Calculated properties

Formula & Symmetry & Method & Difference between the highest and the lowest plasma frequency [eV] \\
\hline
IrLi2F & P6_3/mmc & r2SCAN+rVV10 & 6.88 \\
BiNd2O2 & I4/mmm & r2SCAN+rVV10 & 5.17 \\